r²SCAN50 predicts that orthorhombic SnGe3S4Se4 (space group #16) (remark: doubtful: it includes the strain energy of another functional's geometry) has an energy of mixing ΔE_mix (reference states: SnSSe and GeSSe, both in space group Pccm) of 9.267 meV/atom.
LDA gives SnGeS2Se2 (space group P222) (remark: doubtful: it includes the strain energy of another functional's geometry) an energy of mixing ΔE_mix (reference states: SnSSe and GeSSe, both in space group Pccm) of 1.899 meV/atom.